With r²SCAN, we obtain for the complex formed by substitutional O on the N site and substitutional Ge on the Si site (O_{N}–Ge_{Si}) in β-trisilicon tetranitride (charge +1, on the N site with 3 Si at 1.73 Å, atom: O with 2 Si at 1.76 to 1.77 Å and 1 Ge at 1.93 Å, part of the defect) a net Bader charge on O in the ground state of -1.58 e. Calculations on the reaction [C4H9S]* + Hf(NEtMe)4 → NEtMe* + [C4H9S]Hf(NEtMe)3 (Hf(NEtMe)4 = tetrakis(ethylmethylamido)hafnium) at a full inhibitor layer of butanethiol (bound by BuSH → C4H9S* + ½ H2; 5.7 per nm²), less one molecule per cell, on bare ruthenium(0001) (lateral cell area: 1.57 nm²) with optB88-vdW//r2SCAN+rVV10 (remark: not checked against measurements; from a constrained structure, not a true saddle) yield a transition-state energy relative to the separated reactants of 4.72 eV and a transition-state energy relative to the adsorbed state of 5.73 eV. Calculations on the reaction Hf-N + NH3 → Hf-NH2 + H-N of one molecule with one Hf-N bond in Hf2Si2O5N2 (amorphous) (at one 2 Å bond picked as typical, with the attacked Hf bonded to 5 O and 1 N, and the leaving N to 2 Si and 1 Hf at angles of 100° and 139° to the bond, at the transition state) with r2SCAN+rVV10 (remark: a learned potential made the glass; other bonds change too; the attacked bond doesn't fully break; a higher saddle may lie on the way) yield a net Bader charge of the hafnium atom under attack of 2.56 e, a Bader charge on the leaving N atom of -2.04 e, a Bader effective charge of the N atom originating from the molecule of -1.38 e and a transferred-H Bader charge of 0.46 e. Calculations on the reaction OH* + tBuCOOH → O2CtBu* + H2O (tBuCOOH = pivalic acid) on OH-terminated amorphous SiO2 (4.1 OH nm⁻²) (at a gas pressure of 10 Pa, in a 1.45 nm² simulation cell) with transition-state theory on rev-vdW-DF2//r2SCAN+rVV10 (remark: this method missed its lab check on sticking probabilities; one patch of a glass that a learned potential made; the saddle covers only part of the step; the slab has a lower form) yield an Arrhenius activation energy of the reaction from the adsorbed state at 250 °C of 1.17 eV, a log10 of the first-order rate constant for reaction of the adsorbed species, in s⁻¹, at 250 °C of 1.2, a common logarithm of the rate coefficient for the reverse process (per second) at 250 °C of 8.1 and a log10 of the probability of reaction per gas-surface collision at 250 °C of -6.6. With B2GP-PLYP-D3(BJ)//ωB97X-D3(BJ), we obtain for the reaction ZrClBr3(g) → ZrClBr2(g) + Br(g) (remark: not checked against measurements) a bond dissociation energy at 0 K of 4.32 eV. With rev-vdW-DF2//r2SCAN+rVV10, we obtain for the reaction O-H* + MoCl5 → O-MoCl4* + HCl at a full inhibitor layer of methanesulfonic acid (bound by MeSO3H + OH* → CH3SO3* + H2O; 3.6 per nm²) on amorphous Al2O3 with 7.2 OH per nm² (1.11 nm² cell) (remark: not checked against measurements; a surface atom is drawn up, over an unknown barrier; one patch of a glass that a learned potential made; other bonds change too; the slab has a lower form) an adsorbed-product state energy with respect to the isolated reactants of 0.07 eV and a reaction energy from the separated reactants to the separated products of -0.59 eV. Calculations on Ga-O bond breaking by H3PO4(aq) in Ga2O3 modeled as a Ga(OH)2(H2O)-OGa(OH)2(H2O) cluster (3 extra explicit H2O, [etchant] = 1 M, incoming ligand coordinates to the metal first) with ωB97M-V/SMD//B3LYP-D4 (remark: this method missed its lab check; the metal has fewer neighbors than in many solids, so may react far more easily than its film; the metal may hold too few waters; ωB97M-V's barriers on metals are below measured ones; forms with a further bridge, which can be much lower, were left out) yield a gas-phase electronic component of the free-energy barrier at 25 °C of 51.8 kJ mol⁻¹, an implicit solvation term in ΔG‡ (25 °C) of -10.7 kJ mol⁻¹, a zero-point energy contribution to the Gibbs free energy of activation at 25 °C of -6.0 kJ mol⁻¹, a thermal enthalpy component of the free energy barrier at 25 °C of -1.2 kJ mol⁻¹ and an entropy correction (-TΔS) to the Gibbs activation energy at 25 °C of 1.2 kJ mol⁻¹. With DD-r2SCAN, we obtain for substitutional Hf on the In site (Hf_{In}) in indium gallium zinc oxide in P2/m (chemically ordered cations, lowest-energy relaxed structure in each charge state) (remark: not checked against measurements) an algebraically smallest eigenvalue of P_ij, the elastic dipole tensor, in the +1 charge state with E_F at the valence-band edge (positive if the crystal expands) of -2.7 eV, a median eigenvalue of P_ij for q = +1 and E_F = E_v (positive = lattice expansion) of -0.2 eV and an elastic dipole tensor, max. principal value (q = +1, E_F at VBM, > 0 for expansion) of 3.2 eV. Calculations on a F substitutional (F_{C}) in cubic diamond (carbon) (charge -1, spin 1, about C3v symmetry, nucleus: C with 3 C at 1.46 to 1.48 Å, with the most spin, mean of 3 alike) with r2SCAN on HSE06 geometries yield a Voronoi spin population of the atom of 0.499 electrons. With HSE06 ΔSCF on r2SCAN geometries, we obtain for the complex formed by an O interstitial and a Se substitutional (O_{i}–Se_{Si}) in elemental silicon (charge +2, atom: Se with 4 Si at 2.43 to 2.53 Å and 1 O at 2.92 Å, part of the defect) (remark: such values missed their lab check, which had only other elements; one k-point can split like atoms by about 0.3 eV; less sure, as charge may have moved towards the hole) a Se 3d binding energy minus that of selenium substituting for silicon in charge state 0 of 1.33 eV. Calculations on Pca2₁ ZrO2 (+1% biaxial strain in the (001) plane of the film) with r2SCAN+rVV10 yield a V/N_cation of 34.37 Å^3, an average anion off-centering along the polar direction, relative to the fluorite sites of 0.278 angstrom and a (σ_xx + σ_yy)/2 with z along the plane normal, tensile positive of 4.3 GPa. With (RPA+rSE)@PBEsol//r2SCAN+rVV10, we obtain for the reaction HCl(g) → HCl(surface, split or whole) on (111) surface of cubic bixbyite Y2O3, initially clean, following adsorption of 0.5 HCl nm⁻² (lateral cell area of 1.94 nm²) (remark: not checked against measurements; rSE may overbind here) an integral reaction energy at this coverage, averaged from zero coverage of -3.30 eV.